At the PBEsol level, zinc-blende-type AlN alloyed with Zn and Ta at cation fractions of 8.33% and 4.17%, respectively (fully relaxed Al42Zn4Ta2N48 supercell, one special quasi-random structure) (remark: the same calculation in HSE06 missed its lab check) shows a calculated E_gap (counting any defect levels) of 1.32 eV.
At the r²SCAN level, an indium substitutional next to an aluminum substitutional in diamond cubic elemental silicon [Fd-3m, #227] (lowest-energy configuration for each charge state) shows a V_rel (q = 0) of 17.0 Å3, a biaxial strain coefficient of the formation energy, (001) plane, tensile strain positive, charge state q = 0 of -130 meV/%, a rate of change of the formation energy with uniaxial-stress tensile strain along [110], q = 0, lowest value over orientations of -113 meV/% and a strain derivative of the defect formation energy for uniaxial stress along [110] (tensile strain positive), charge state 0, maximum over defect orientations of -9 meV/%.
According to r2SCAN+rVV10//rev-vdW-DF2, BN(C(CH3)(NCH3))(CH3)* + H* formation from BHN(C(CH3)(NCH3))(CH3)* on a (111)-oriented Ir surface (remark: the same calculation in rev-vdW-DF2 missed its lab check; the top lies below the separated reactants or products) has a forward barrier E_a,fwd, referenced to the adsorbed reactant of -0.01 eV.
According to HSE06, nitrogen substituting for oxygen together with added hydrogen near the amorphous Al2O3/amorphous InGaZnO4 interface (2.5 Å into the a-InGaZnO4 from interface 1) (remark: one site in one model; a metastable level; the glass itself may hold the carrier; this method missed its lab check) has a +1/0 trap level above the valence band edge of amorphous InGaZnO4 of 0.91 eV.
At the B3LYP-D4/C-PCM level, the first transition state in the aqueous oxidation of the Si-Ge bond of SiH2(OH)-GeH3 (a cluster model of SiGe) by H2O2 (3 further explicit waters, etchant at 1 mol/L, multistep oxidation; at this point: Si-O forms and 2 H transfers) shows a Si–Ge(leaving group) distance of 2.419 angstrom, an imag. freq. (abs. value) of 548 cm-1, an internuclear distance of the nascent Si–O bond of 1.918 angstrom and an angle between the forming bond and the leaving-group bond of 92 degrees.
According to ωB97M-V//ωB97X-D3(BJ), the product complex of the gas-phase ligand exchange RhCl(PF3)2 + Al(CH3)3 → Rh(CH3)(PF3)2 + Al(CH3)2Cl (singlet) (remark: not checked against measurements) has a relative enthalpy ΔH at 298 K (isolated reactants taken as zero) of -184.4 kJ mol⁻¹.
At the r2SCAN with a full core hole level, an O atom (neighbours Zn at 1.97 Å (which has 5 O), In at 2.06 Å (5 O), In at 2.06 Å (5 O)) in amorphous InGaZnO4 of low density (5.24 g/cm³) (defect-free, quenched sample 2, 1 eV broadening, energy scale calibrated to ZnO's measured peak) (remark: such values missed their lab check; a learned potential made the glass) shows an O K-edge absorption onset at a cross section of 0.25 Mb of 531.11 eV, a normalized first moment of the O K-edge XAS spectrum over 528–548 eV of 538.39 eV, an O K-edge XAS peak position (1st of 5 peaks) of 533.5 eV, an energy of the 2nd of 5 peaks in the O K-edge XANES of 534.8 eV, an oxygen K-edge NEXAFS peak position (3rd peak out of 5) of 536.8 eV and an O K-edge XAS peak position (4th of 5 peaks) of 540.5 eV.
According to rev-vdW-DF2, HCl adsorbed on Al-terminated θ-CuAl2(001) (remark: this method missed its lab check on binding energies; some starts fell apart, so it may be short-lived) has a harmonic-oscillator adsorption free energy at 10 Pa, 200 °C of 0.73 eV, a harmonic-oscillator adsorption free energy at 10 Pa, 300 °C of 0.93 eV and a harmonic-oscillator adsorption free energy at 10 Pa, 400 °C of 1.12 eV.
According to r²SCAN, a-In-Ga-Zn-O (In:Ga:Zn = 10:1:1) containing an H_i defect (average over samples) (remark: a learned potential made the glass; the activation energy is too high, to judge by measurements) has a minimax barrier for long-range diffusion starting at the lowest-energy site, charge state +1 of 1.43 eV.
At the r²SCAN level, a (21-32) twin in hexagonal close-packed zirconium (remark: not checked against measurements; r2SCAN puts another bulk phase lower) shows a work of separation relative to the crystal's relaxed free surfaces of 2.99 J/m².
According to rev-vdW-DF2, the reaction WO2Cl2* + B* → WO2Cl* + BCl* on the W(110) surface has a breaking W-Cl bond distance at the TS of 2.96 angstrom, a length of the forming Cl-B bond in the transition state of 2.28 angstrom, a transition-state imaginary-mode wavenumber with immobile slab atoms, sign dropped of 205 cm-1, a transition-state net Bader charge of the adsorbate of -1.97 e and a zero-point energy contribution to the forward activation barrier of -0.01 eV.
At the r²SCAN level, V_Ti-mediated Zn_Ti diffusion in rock-salt titanium(III) nitride (path: the lowest for long-range travel) (remark: a rival form or path lies close; not checked against measurements) shows a minimum eigenvalue of ΔP_ij = P_ij(saddle) − ⟨P_ij(ground state)⟩, averaged over orientations, P being the elastic dipole tensor (positive for expansion) of 4.4 eV, an intermediate principal value of the saddle-point elastic dipole tensor relative to the orientation-averaged ground state (positive = expansive) of 10.1 eV and a largest eigenvalue of ΔP_ij = P_ij(saddle) − ⟨P_ij(ground state)⟩ averaged over orientations (positive for lattice expansion) of 23.0 eV.
According to r²SCAN, cubic tantalum(III) nitride [Fm-3m, #225] (tensile axis ∥ [100], all other σ_ij = 0) (remark: in r2SCAN the structure is unstable, or nearly so, even before it's strained) has a ΔV/V_0 at 12.5% tensile strain of 7.5 %, a ΔV/V_0 at 13.8% tensile strain of 8.3 % and a ΔV/V_0 at 15% tensile strain of 9.0 %.
At the optB86b-vdW level, a bilayer of α-In2Se3-type Ga2Se3 (fourfold side down) on α-In2Se3-type Ga2Se3 (fourfold side up) in AcBbA BcCaB stacking (sites lettered from the bottom, anions in capitals) (remark: not checked against measurements; sensitive to the choice of valence shells) shows a d_int (distance between the layers' facing atomic planes) of 3.207 angstrom.
At the RPBE level, Si-for-Al substitution at the Σ5 (210)[001] symmetric tilt grain boundary in NiAl of CsCl type (solute coverage of one atom per 0.73 nm²) (remark: not checked against measurements) shows an effect of solute on work of separation, per solute atom, Rice-Wang (positive = cohesion-enhancing, negative = embrittling), ground-state solute site on either fracture surface of -0.12 eV.
According to r²SCAN, an O atom (bonded to 1 In, 1 Ga and 1 Zn; 2.83 Å from the defect) at interstitial H (charge -1; as H on metal; nearest metals Zn at 1.7 Å, In at 2.0 Å, In at 2.8 Å, In at 3.0 Å and Zn at 3.1 Å) in amorphous In-Ga-Zn oxide (In:Ga:Zn = 5:1:6) (remark: not checked against measurements; a learned potential made the glass; usually not the lowest form at this charge; without the cell's charged background, about 0.2 eV higher per unit of positive charge; with the core hole its sign may differ) has an initial-state O 1s core-level binding energy shift relative to the O average in the defect-free film of -0.26 eV and an initial-state oxygen 1s core-electron binding energy minus that of the same atom without the defect of 0.08 eV.
At the optB88-vdW//rev-vdW-DF2 level, MoO2I2* dissociation to MoO2I* + I* at the (321) surface of molybdenum (remark: this method puts whole depositions too far uphill) shows a ΔE_r (each adsorbed species calculated separately) of -0.20 eV.
At the r2SCAN-D4//ωB97X-D3(BJ) level, the gas-phase dissociative ionization e⁻ + SiCl2(NH2)2 → SiCl(NH2)2 + Cl⁺ + 2 e⁻ (remark: not checked against measurements) shows a thermodynamic threshold energy at 0 K of 17.84 eV.
According to r2SCAN+rVV10, wz-Al0.67Sc0.33N with a cation-site Y concentration of 8.33% ((0001) epitaxial film, biaxial strain of +2%, alloy modelled by one Al28Sc16Y4N48 SQS, spatially uniform P reversal passing through hexagonal BN-like layers) (remark: this method missed its lab check; real films switch at far lower fields) has an intrinsic coercive field for forward switching, from the steepest slope of the energy path of 13.9 MV/cm and an ideal coercive field from the steepest point of the switching energy profile, backward of 14.1 MV/cm.
According to HSE06, a mercury dopant on a silicon site in β-trisilicon tetranitride (lowest-energy configuration for each charge state) (remark: not checked against measurements) has a (-/2-) double acceptor level above the valence band of 1.56 eV, a linear pressure coefficient of ε(-1/-2) − E_VBM of 13 meV/GPa and a rate of change with pressure of E_C − E_T for the (-1/-2) level of 1 meV/GPa.
According to HSE06 + Boltzmann transport with a constant relaxation time, orthorhombic La2CuGe6 [Amm2, #38] (r²SCAN meta-GGA geometry, axes labelled c, a, b from longest to shortest) (remark: the same calculation in r2SCAN missed its lab check on Hall coefficients for a constant mean free path; so anisotropic that a polycrystal's value can lie far from the mean) has an ordinary R_H (B ∥ a, B → 0, 295 K) of 5.56 ×10⁻¹⁰ m³/C, an ordinary low-field Hall coefficient R_H for B ∥ b at 295 K (negative for electrons) of 11.5 ×10⁻¹⁰ m³/C, an ordinary weak-field Hall coefficient at 295 K with the field along the c axis (negative for electron-like carriers) of 3.05 ×10⁻¹⁰ m³/C and an ordinary R_H at 295 K (low-field limit, directional average, negative if electron-like) of 6.70 ×10⁻¹⁰ m³/C.
According to r2SCAN+rVV10, SiMe3(OMe) adsorbed on bare CoSi2(111), ending in a Si-Co-Si trilayer (adsorbed as the whole molecule, 0.91 per square nanometre) has a net charge of the adsorbed species by Bader partitioning of -0.08 e and an adsorbate-induced work function change of -1.47 eV.
At the HSE06 on r2SCAN+rVV10 geometries level, few-layer WS2 (N = 3, stacking order AbA BcB AbA) (stacking order: bottom → top, anions: uppercase, applied field: D/ε0 out of plane, positive direction: up, geometry: fixed) (remark: not checked against measurements) shows a calculated E_g (E_ext = -2 V/nm) of 1.477 eV, a calculated E_g (E_ext = 0 V/nm) of 1.771 eV and a calculated E_g (E_ext = 2 V/nm) of 1.476 eV.
According to a mean-field microkinetic model on r2SCAN+rVV10//rev-vdW-DF2 (worse than guessing on published processes), thermal ALD of Ru on the Ru(0001) surface from cyclopentadienyl ethyl(dicarbonyl)ruthenium and N2H4 (doses: 10 Pa for 2 s then 100 Pa for 10 s, with 5 s purges) (remark: this model missed its lab check; the model has no sink for the precursor's carbon, so any that stays limits growth; no growth of Ru, with solid C favoured; that may be false, as this functional puts deposition too far uphill) has a net Ru gain per ALD cycle at a substrate temperature of 100 °C of 0.00 atoms/nm², a net Ru gain per ALD cycle at a substrate temperature of 200 °C of 0.00 atoms/nm² and a net Ru gain per ALD cycle at a substrate temperature of 300 °C of 0.00 atoms/nm².
According to r²SCAN, Ti at the Σ5 (001) twist grain boundary in fcc Cu (one solute atom per 0.64 nm²) (remark: not checked against measurements) has a ΔE_seg,FS from substitutional bulk Cu, solute in as-cleaved position, negative if bound of 0.24 eV.
According to r2SCAN on r2SCAN+rVV10 geometries, the reaction Zr-O + NH3 → Zr-NH2 + H-O of one molecule with one Zr-O bond in amorphous ZrO2 (at one 2.02 Å bond picked as typical, with the attacked Zr bonded to 7 O, and the leaving O to 3 Zr at angles of 107° and 145° to the bond) (remark: not checked against measurements; a learned potential made the glass; other bonds change too; the search is unsure in glasses with a metal) has an energy of the pre-reaction complex relative to the gas-phase molecule and the bare glass of 2.20 eV.
At the r2SCAN+rVV10 on r2SCAN geometries level, interstitially incorporated Al in amorphous AlN (averaged over the lowest-energy site in each cell) (remark: not checked against measurements; a learned potential made the glass; charge or spin leaves the guest in some cells; an electronic state is unsure) shows a (+/0) donor level above the valence band of 2.26 eV.
According to HSE06+rVV10 on r2SCAN+rVV10 geometries, one W atom on a free-standing 1H-MoSe2 sheet with an O impurity on one Se site of the upper surface (remark: the same calculation in r2SCAN+rVV10 missed its lab check; a lower state that displaces an atom of the sheet isn't counted) has a binding energy at the global-minimum site with respect to the free atom, positive if bound of 4.35 eV and an energy relative to an adatom on the pristine sheet at its deepest site of -2.78 eV.
At the scalar-relativistic ωB97M-V level, a free pair of neutral oxygen and yttrium atoms (state: lowest found, energy reference: free atoms) (remark: not checked against measurements) shows an interaction energy at a separation of 1 Å of 38.59 eV, an interaction energy at a separation of 1.1 Å of 20.05 eV, an interaction energy at a separation of 1.2 Å of 8.944 eV, an interaction energy at a separation of 1.3 Å of 2.079 eV, an interaction energy at a separation of 1.4 Å of -2.218 eV and an interaction energy at a separation of 1.5 Å of -4.835 eV.
At the ωB97X-D3(BJ) level, the transition state of the gas-phase oxidative addition CoCp(CO) + CH3OH → CoH(CH3O)Cp(CO) (triplet PES) shows an unsigned imaginary frequency ν_i of 879 cm-1, a sum of Hirshfeld charges on the atoms of the first reactant of 0.17 e and an α minus β electron population on the first reactant's atoms of 1.95.
According to HSE06-D3(BJ)//r2SCAN+rVV10, the reaction AsH3(g) → AsH2* + H* (dissociative adsorption; AsH2 goes to the Ga atom and H to the N atom) at two bonded surface atoms (bare Ga and bare N) on clean (10-10) surface of GaN (1.32 nm² slab cell) (remark: not checked against measurements) has a reactant adsorption energy (negative if bound) of -1.01 eV and a reaction energy with the separated reactants as the zero of energy, to the product of -2.75 eV.
According to B3LYP-D4/C-PCM with no outer waters, [Cu(CH2N5)2]− in water (linear, singlet, ligand bound by 2 ring N; ligand, in any protonation state: 5-aminotetrazolate) has a harmonic wavenumber of the highest-frequency mode of 3651 cm-1.